First-principles data

crystal, space group, method, interband ε2 at 0.5 eV, interband ε2 at 0.75 eV, interband ε2 at 1 eV, interband ε2 at 1.25 eV, interband ε2 at 1.5 eV, interband ε2 at 2 eV
ZnAuCu₂Sc₄, "R-3m, #166", r²SCAN, 71, 29, 14, 10, 11, 8.2